| Compound | Space group | Method | Remark | Result | expt. |
|---|---|---|---|---|---|
| K3OI (100) [Pm-3m] with a KF (100) [Fm-3m] overlayer | - | r2SCAN+rVV10 | - | work of separation 0.538 J/m²; shortest distance across 2.65 Å; interface dipole -0.614 eV | - |
| MoSe2 (0001) [P63/mmc]/InF3 (01-12) [R-3c] heterostructure | - | r2SCAN+rVV10 with HSE06 band edges | - | valence offset (film less substrate) 4.94 eV; conduction offset (film less substrate) -0.0945 eV | - |
| Al0.7Si0.3O0.66N0.66 gate dielectric on 4H-SiC | - | r2SCAN | a learned potential made the glass | insulator density 2.74 g/cm³; insulator's optical permittivity 3.16 | - |
| Cu3VSe4 (100) [P-43m] with a LiCl (100) [Fm-3m] overlayer | - | r2SCAN+rVV10 | - | shortest distance across 2.21 Å | - |
| P42/mnm TiO2(100) on Fm-3m NaH(100) | - | r2SCAN+rVV10 | - | work of separation 0.255 J/m²; shortest distance across 2.44 Å; interface dipole 0.727 eV | - |
| AlGaAs (25% Al)/AlGaAs (6.25% Al) interface, strained to GaAs (001) | - | HSE06 + SOC | - | electron barrier from the first layer into the second -0.141 eV; hole barrier from the first layer into the second -0.109 eV; theoretical first layer's gap 1.62 eV; theoretical second layer's gap 1.37 eV | - |
| R-3m CdCl2(0001) on P63/mmc InGaO3(0001) | - | r2SCAN+rVV10 | - | work of separation 0.199 J/m²; shortest distance across 3.17 Å; interface dipole -0.139 eV | - |
| CdIn3GeN5 | C2221 | r2SCAN | - | formation energy -0.08 eV per atom | - |
| orthorhombic TaCrBe | Imma, No. 74 | PBEsol | - | density 10.84 g/cm³; energy above competing phases 73 meV/atom; states at Fermi level 0.70 per eV per atom | - |
| Mo (110) [Im-3m] contact to AlPO4 (0001) [P3121] | - | r2SCAN+rVV10 with HSE06 band edges | this method failed a lab check: a barrier's change between two metals on one substrate | electron barrier 2.98 eV; hole barrier 4.87 eV | - |
| ScNiBi (110) [F-43m]/LaAlO3 (10-14) [R-3c] heterostructure | - | r2SCAN+rVV10 with HSE06 band edges | - | valence offset (film less substrate) 4.69 eV; conduction offset (film less substrate) -0.348 eV | - |
| CoHf gate electrode on HfSiO4 | - | r2SCAN | a learned potential made the glass; this method failed a lab check: effective work function on HfO₂ | effective work function 3.86 eV | - |
| P63mc ZnO(11-20) on R-3 La4Ti3O12(10-14) | - | r2SCAN+rVV10 | - | work of separation 1.50 J/m²; shortest distance across 1.96 Å; interface dipole 1.24 eV | - |
| hexagonal Ta2Ni3Zn | P63/mmc, No. 194 | r2SCAN | - | bulk modulus 216 GPa | - |
| TaSi2 contact to In2AsP (001) | - | r2SCAN with HSE06 band edges | this method failed a lab check: a barrier's change between two contacts on one III–V crystal; this method failed a lab check: a barrier's change between two nitrides or other such compounds on Si or Ge | electron barrier -0.116 eV; hole barrier 0.867 eV | - |
| GaN (10-10) [P63mc] with an In (001) [I4/mmm] overlayer | - | r2SCAN+rVV10 | - | shortest distance across 2.23 Å; interface dipole -0.534 eV | - |
| InAs (110) [F-43m]/MnO2 (110) [P42/mnm] heterostructure | - | r2SCAN+rVV10 with HSE06 band edges | - | valence offset (film less substrate) 1.50 eV; conduction offset (film less substrate) 0.0119 eV | - |
| tetragonal ThPa3Hf2Si2N4 | I-4m2, No. 119 | r2SCAN | - | magnetic moment 0.00 μB per atom | - |
| cubic Sr3Mo4O12 | Im-3m, No. 229 | r2SCAN | - | strain at the best simple match to SrTiO3(111) that keeps its symmetry 0.6 % | - |
| R-3m CdCl2(0001) on P-4m2 AlGaAs2(112) [zincblende (110)] | - | r2SCAN+rVV10 with HSE06 band edges | - | valence offset (film less substrate) -3.38 eV; conduction offset (film less substrate) -0.264 eV | - |
| Fm-3m Ar(100) on P4/nmm NdOBr(001) | - | r2SCAN+rVV10 with HSE06 band edges | 4f levels left out | valence offset (film less substrate) -3.25 eV; conduction offset (film less substrate) 1.67 eV | - |
| single-layer PtTe2 contacted by HfSiS | - | r2SCAN+rVV10 | - | unrelaxed work of separation 0.332 J/m²; spacing 3.17 Å; work function of the contact 4.74 eV; change of vacuum level on adding the sheet 0.0136 eV | - |
| InGaAs (50% In)/InAsP (75% P) interface, strained to InAs0.25P0.75 (001) | - | HSE06 + SOC | - | electron barrier from the first layer into the second 0.200 eV; hole barrier from the first layer into the second 0.327 eV; theoretical first layer's gap 0.555 eV; theoretical second layer's gap 1.08 eV | - |
| Al2O3 gate dielectric on 4H-SiC | - | r2SCAN with hybrid band edges | a learned potential made the glass; this method failed a lab check: barrier for electrons | electron barrier 0.699 eV | the interface of SiC with Al2O3 (amorphous): conduction band offset 1.7 eV (Al2O3's edge is the higher, film, SiC is 4H polytype) |